With r2SCAN meta-GGA, we obtain for KBC7 [P-6m2] (temperature: 300) a lattice thermal conductivity along the most conductive direction at room temperature (BTE, r2SCAN) of 108.25 W/(m K), a smallest principal value of the lattice thermal conductivity tensor at room temperature calculated with the r²SCAN functional of 3.81 W/(m K), a lattice thermal conductivity anisotropy κ$_{max}$/κ$_{min}$ at room temperature (r2SCAN) of 28.4, a direction-averaged phonon thermal conductivity of the isotopically pure crystal at room temperature from the Boltzmann transport equation with r2SCAN of 80.09 W/(m K), a mean ratio of phonon line width to phonon frequency at room temperature (DFT-BTE, r2SCAN) of 1.2 % and a mean free path above which phonons carry half of the heat at room temperature (Boltzmann transport, r²SCAN) of 51.7 nm.
With r2SCAN meta-GGA, we obtain for F$_{6}$GaHgLi [#163] (temperature: 300) a lattice thermal conductivity along the most conductive direction at room temperature (BTE, r2SCAN) of 2.67 W/(m K), a 300 K lattice thermal conductivity (LTC) in the lowest-κ direction from r2SCAN Boltzmann transport calculations of 2.48 W/(m K), a r2SCAN Boltzmann-transport lattice thermal conductivity anisotropy (highest/lowest direction) at room temperature of 1.08, a direction-averaged phonon thermal conductivity of the isotopically pure crystal at room temperature from the Boltzmann transport equation with r2SCAN of 2.55 W/(m K), an average frequency-normalised phonon broadening at room temperature at the r2SCAN level of 5.4 % and a proportion of the phonon thermal conductivity due to interband tunnelling at room temperature in r2SCAN of 19 %.
With r2SCAN meta-GGA, we obtain for Ba$_{2}$O$_{6}$SnTi [#225] (temperature: 300) a lattice thermal conductivity along the most conductive direction at room temperature (BTE, r2SCAN) of 8.21 W/(m K), a 300 K lattice thermal conductivity (LTC) in the lowest-κ direction from r2SCAN Boltzmann transport calculations of 8.21 W/(m K), a r2SCAN Boltzmann-transport lattice thermal conductivity anisotropy (highest/lowest direction) at room temperature of 1.00, a direction-averaged phonon thermal conductivity of the isotopically pure crystal at room temperature from the Boltzmann transport equation with r2SCAN of 8.28 W/(m K), a mean ratio of phonon line width to phonon frequency at room temperature (DFT-BTE, r2SCAN) of 2.1 % and a ratio of coherence conductivity κ$_{c}$ to total lattice thermal conductivity κ$_{L}$ at room temperature (BTE with the r2SCAN functional) of 6 %.
With r2SCAN meta-GGA, we obtain for KZnP [P-6m2] (temperature: 300) a lattice thermal conductivity along the most conductive direction at room temperature (BTE, r2SCAN) of 8.46 W/(m K), a smallest principal value of the lattice thermal conductivity tensor at room temperature calculated with the r²SCAN functional of 2.57 W/(m K), a lattice thermal conductivity anisotropy κ$_{max}$/κ$_{min}$ at room temperature (r2SCAN) of 3.3, a direction-averaged phonon thermal conductivity of the isotopically pure crystal at room temperature from the Boltzmann transport equation with r2SCAN of 6.81 W/(m K), a mean ratio of phonon line width to phonon frequency at room temperature (DFT-BTE, r2SCAN) of 1.0 % and a mean free path above which phonons carry half of the heat at room temperature (Boltzmann transport, r²SCAN) of 21.0 nm.
Calculations on imiterite (Ag$_{2}$HgS$_{2}$) (temperature: 300) with r2SCAN meta-GGA yield a lattice thermal conductivity along the most conductive direction at room temperature (BTE, r2SCAN) of 0.53 W/(m K), a direction-averaged phonon thermal conductivity of the isotopically pure crystal at room temperature from the Boltzmann transport equation with r2SCAN of 0.51 W/(m K), a four-phonon contribution to the total scattering rate of heat-carrying phonons at room temperature (BTE, r2SCAN) of 34 % and a mean free path above which phonons carry half of the heat at room temperature (Boltzmann transport, r²SCAN) of 2.2 nm.
Calculations on CsPtI5 [C2/m] (temperature: 300) with r2SCAN+rVV10 yield a lattice thermal conductivity along the most conductive direction at room temperature (BTE, r2SCAN) of 0.52 W/(m K), a 300 K lattice thermal conductivity (LTC) in the lowest-κ direction from r2SCAN Boltzmann transport calculations of 0.23 W/(m K), a r2SCAN Boltzmann-transport lattice thermal conductivity anisotropy (highest/lowest direction) at room temperature of 2.28, a direction-averaged phonon thermal conductivity of the isotopically pure crystal at room temperature from the Boltzmann transport equation with r2SCAN of 0.35 W/(m K), a mode-averaged phonon linewidth normalized by frequency at room temperature in r2SCAN with van der Waals corrections of 3.8 % and a coherence fraction κ$_{C}$/(κ$_{P}$ + κ$_{C}$) at room temperature in vdW-corrected r2SCAN of 19 %.
With r2SCAN+rVV10, we obtain for CsRbPd2Te4 [C2221] (temperature: 300) a lattice thermal conductivity along the most conductive direction at room temperature (BTE, r2SCAN) of 0.32 W/(m K), a direction-averaged phonon thermal conductivity of the isotopically pure crystal at room temperature from the Boltzmann transport equation with r2SCAN of 0.28 W/(m K), a four-phonon contribution to the total scattering rate of heat-carrying phonons at room temperature (BTE, r2SCAN) of 14 %, a mean free path above which phonons carry half of the heat at room temperature (Boltzmann transport, r²SCAN) of 9.5 nm, a κ$_{L}$ along a at room temperature (BTE, r2SCAN) of 0.20 W/(m K) and a lattice thermal conductivity along the b axis at room temperature (BTE, r2SCAN) of 0.32 W/(m K).
Calculations on LaAlO$_{3}$ (lanthanum aluminium oxide) [#74] (temperature: 300, grain: 20) with r2SCAN meta-GGA yield a lattice thermal conductivity along the most conductive direction at room temperature (BTE, r2SCAN) of 11.22 W/(m K), a direction-averaged phonon thermal conductivity of the isotopically pure crystal at room temperature from the Boltzmann transport equation with r2SCAN of 10.65 W/(m K), a four-phonon contribution to the total scattering rate of heat-carrying phonons at room temperature (BTE, r2SCAN) of 9 % and a mean free path above which phonons carry half of the heat at room temperature (Boltzmann transport, r²SCAN) of 4.6 nm.
Calculations on Er$_{4}$Pb$_{4}$Se$_{11}$Sr [#12] (temperature: 300) with r2SCAN meta-GGA yield a lattice thermal conductivity along the most conductive direction at room temperature (BTE, r2SCAN) of 1.26 W/(m K), a direction-averaged phonon thermal conductivity of the isotopically pure crystal at room temperature from the Boltzmann transport equation with r2SCAN of 0.83 W/(m K), a four-phonon contribution to the total scattering rate of heat-carrying phonons at room temperature (BTE, r2SCAN) of 13 % and a mean free path above which phonons carry half of the heat at room temperature (Boltzmann transport, r²SCAN) of 11.7 nm.
Calculations on ClIZn [#33] (temperature: 300) with r2SCAN meta-GGA yield a lattice thermal conductivity along the most conductive direction at room temperature (BTE, r2SCAN) of 0.87 W/(m K), a 300 K lattice thermal conductivity (LTC) in the lowest-κ direction from r2SCAN Boltzmann transport calculations of 0.59 W/(m K), a r2SCAN Boltzmann-transport lattice thermal conductivity anisotropy (highest/lowest direction) at room temperature of 1.47, a mean ratio of phonon line width to phonon frequency at room temperature (DFT-BTE, r2SCAN) of 3.8 %, a ratio of coherence conductivity κ$_{c}$ to total lattice thermal conductivity κ$_{L}$ at room temperature (BTE with the r2SCAN functional) of 11 % and a four-phonon contribution to the total scattering rate of heat-carrying phonons at room temperature (BTE, r2SCAN) of 26 %.
With r2SCAN meta-GGA, we obtain for AsOsTe [#14] (temperature: 300) a lattice thermal conductivity along the most conductive direction at room temperature (BTE, r2SCAN) of 26.97 W/(m K), a direction-averaged phonon thermal conductivity of the isotopically pure crystal at room temperature from the Boltzmann transport equation with r2SCAN of 26.89 W/(m K), a four-phonon contribution to the total scattering rate of heat-carrying phonons at room temperature (BTE, r2SCAN) of 3 % and a mean free path above which phonons carry half of the heat at room temperature (Boltzmann transport, r²SCAN) of 90.6 nm.
With r2SCAN meta-GGA, we obtain for ordered K$_{0.75}$Na$_{0.25}$Ge [#63] (temperature: 300) a lattice thermal conductivity along the most conductive direction at room temperature (BTE, r2SCAN) of 0.47 W/(m K), a 300 K lattice thermal conductivity (LTC) in the lowest-κ direction from r2SCAN Boltzmann transport calculations of 0.29 W/(m K), a r2SCAN Boltzmann-transport lattice thermal conductivity anisotropy (highest/lowest direction) at room temperature of 1.62, a direction-averaged phonon thermal conductivity of the isotopically pure crystal at room temperature from the Boltzmann transport equation with r2SCAN of 0.36 W/(m K), an average frequency-normalised phonon broadening at room temperature at the r2SCAN level of 7.7 % and a proportion of the phonon thermal conductivity due to interband tunnelling at room temperature in r2SCAN of 44 %.
Calculations on LaOPZn [#129] with r2SCAN meta-GGA yield a lattice thermal conductivity along the most conductive direction at room temperature (BTE, r2SCAN) of 10.02 W/(m K), a mean free path above which phonons carry half of the heat at room temperature (Boltzmann transport, r²SCAN) of 30.5 nm, a direction-averaged phonon thermal conductivity of the isotopically pure crystal at room temperature from the Boltzmann transport equation with r2SCAN of 8.02 W/(m K) and a four-phonon contribution to the total scattering rate of heat-carrying phonons at room temperature (BTE, r2SCAN) of 7 %.
With r2SCAN meta-GGA, we obtain for α-lithium nitridovanadate a lattice thermal conductivity along the most conductive direction at room temperature (BTE, r2SCAN) of 6.41 W/(m K), a mean free path above which phonons carry half of the heat at room temperature (Boltzmann transport, r²SCAN) of 12.5 nm, a direction-averaged phonon thermal conductivity of the isotopically pure crystal at room temperature from the Boltzmann transport equation with r2SCAN of 5.85 W/(m K) and a four-phonon contribution to the total scattering rate of heat-carrying phonons at room temperature (BTE, r2SCAN) of 13 %.
Calculations on Ba$_{2}$CeO$_{5}$Rb$_{2}$ [#5] (temperature: 300) with r2SCAN meta-GGA yield a lattice thermal conductivity along the most conductive direction at room temperature (BTE, r2SCAN) of 2.10 W/(m K), a 300 K lattice thermal conductivity (LTC) in the lowest-κ direction from r2SCAN Boltzmann transport calculations of 1.52 W/(m K), a r2SCAN Boltzmann-transport lattice thermal conductivity anisotropy (highest/lowest direction) at room temperature of 1.38, a direction-averaged phonon thermal conductivity of the isotopically pure crystal at room temperature from the Boltzmann transport equation with r2SCAN of 1.73 W/(m K), a mean ratio of phonon line width to phonon frequency at room temperature (DFT-BTE, r2SCAN) of 5.1 % and a ratio of coherence conductivity κ$_{c}$ to total lattice thermal conductivity κ$_{L}$ at room temperature (BTE with the r2SCAN functional) of 17 %.
With r2SCAN meta-GGA, we obtain for layered LiO$_{2}$Rh (temperature: 300) a lattice thermal conductivity along the most conductive direction at room temperature (BTE, r2SCAN) of 8.20 W/(m K), a direction-averaged phonon thermal conductivity of the isotopically pure crystal at room temperature from the Boltzmann transport equation with r2SCAN of 6.44 W/(m K), a four-phonon contribution to the total scattering rate of heat-carrying phonons at room temperature (BTE, r2SCAN) of 32 % and a mean free path above which phonons carry half of the heat at room temperature (Boltzmann transport, r²SCAN) of 8.1 nm.